DFT results

Compound, Symmetry, System, Method, Remark, Electron affinity [eV]
monoclinic Si(0 0 1), "C2/m, #12", "4.7 Å film, hydrogen-capped", DFT-PBEsol, -, 3.5
Sn6TeSSe10, -, 2D slab, DFT-PBEsol, doubtful, 5.3
monoclinic ordered Cd0.6Hg0.2Zn0.2Te(0 1 0), "Cm, #8", 4.5 Å film, PBE0@PBE, -, 2.8
monoclinic ordered Mg0.5Zn0.5Br2, "C2/m, #12", "2D slab, 3 layers", PBE+D3(BJ), -, 3.7